{"formula": "Ti2Ag intermetallic", "sg": "I4/mmm", "case": "Bi_Ag center, sublattice concentration 1/9", "xc": "HSE06", "energy of substitution [eV]": 0.0}